As8CdIn4Sn2Zn (P-42m, tetragonal)
functional: rev-vdW-DF2
total magnetic moment per atom: 0.00 Bohr magnetons per atom

Al2AuCuTe4 (I-42m, tetragonal)
functional: r2SCAN+rVV10
total magnetic moment per atom: 0.00 Bohr magnetons per atom

Li2Ti3Fe2Co2Ge3 (Imm2)
functional: r2SCAN+rVV10
total magnetic moment per atom: 0.00 Bohr magnetons per atom

Ca2GeO7Te (Imma, orthorhombic)
functional: HSE06
total magnetic moment per atom: 0.00 Bohr magnetons per atom

INaO3 (Pnma, orthorhombic)
functional: r2SCAN
total magnetic moment per atom: 0.00 Bohr magnetons per atom

AsGa2LiSe2 (I-4m2, tetragonal)
functional: r2SCAN+rVV10
total magnetic moment per atom: 0.00 Bohr magnetons per atom

N11P6Rb3 (P4132, cubic)
functional: PBEsol
total magnetic moment per atom: 0.00 Bohr magnetons per atom

Th3P4-type As4Th3
functional: HSE06
total magnetic moment per atom: 0.00 Bohr magnetons per atom

SiCH3 (P-3, trigonal)
functional: r2SCAN+rVV10
total magnetic moment per atom: 0.00 Bohr magnetons per atom

Mn5N5Ni (P4/mmm, tetragonal)
functional: r2SCAN
total magnetic moment per atom: 0.00 Bohr magnetons per atom

O4TiV (C2/m, monoclinic)
functional: r2SCAN+U
remark: the magnetic order is undecided
total magnetic moment per atom: 0.17 Bohr magnetons per atom

HoRuAsO (P4/nmm)
functional: r2SCAN
remark: 4f moments left out
total magnetic moment per atom: 0.00 Bohr magnetons per atom

NaNiO2 (C2/m, monoclinic)
functional: r2SCAN+U
remark: the magnetic order is undecided
total magnetic moment per atom: 0.08 Bohr magnetons per atom

Ca2Cl2O (Ibam, orthorhombic)
functional: r2SCAN
total magnetic moment per atom: 0.00 Bohr magnetons per atom

Cu2HgI2SnTe2 (Pmma, orthorhombic)
functional: r2SCAN
total magnetic moment per atom: 0.00 Bohr magnetons per atom

ClK5O (C2/c, monoclinic)
functional: r2SCAN+rVV10
total magnetic moment per atom: 0.00 Bohr magnetons per atom

AlLiS4Si (Pc, monoclinic)
functional: r2SCAN
total magnetic moment per atom: 0.00 Bohr magnetons per atom

AsCuNa2S4 (Pc, monoclinic)
functional: r2SCAN+rVV10
total magnetic moment per atom: 0.00 Bohr magnetons per atom

BiHgNaSr (P4/nmm, tetragonal)
functional: r2SCAN+rVV10
total magnetic moment per atom: 0.00 Bohr magnetons per atom

Ba4Cu7Sn19 (I-43m)
functional: r2SCAN+rVV10
total magnetic moment per atom: 0.00 Bohr magnetons per atom

Hg2PdSc (Fm-3m, cubic)
functional: r2SCAN
total magnetic moment per atom: 0.00 Bohr magnetons per atom

Al7CoCu2 (I4/mmm, tetragonal)
functional: r2SCAN
total magnetic moment per atom: 0.00 Bohr magnetons per atom

Bi2La2O12Ti3 (Aea2, orthorhombic)
functional: r2SCANh
total magnetic moment per atom: 0.00 Bohr magnetons per atom

NiO2Pd (Pmna, orthorhombic)
functional: r2SCAN+U
total magnetic moment per atom: 0.00 Bohr magnetons per atom